Calculated properties

1. Pb₄Sn₄Se₂Te₃S₃ (space group Pm): DFT (LDA) (remark: doubtful: it includes the strain energy of another functional's geometry) formation energy referenced to the R3m phases of Pb₂Sn₂SeTe₃ and Pb₂Sn₂SeS₃ 49.46 meV/atom